Calculated properties

the (110) Ga4Rh5Ti surface (P4/mmm) (8.3 Å film) was studied in PET-OMAD-S (machine-learned potential), where its E_surf equals 1.48 J m⁻².

the (11-20) Al4CuTi2 surface (R3m) (7.0 Å film) was studied in PBEsol, where its E_surf equals 1.47 J m⁻².

Within HSE06, the (100) UCs2O4 surface (I4/mmm) (10.9 Å film) is found to have an E_surf of 0.43 J m⁻².

Within r2SCAN, the (100) BiNi2LaSb surface (P4/nmm) (9.1 Å film) is found to have an E_surf of 0.75 J m⁻².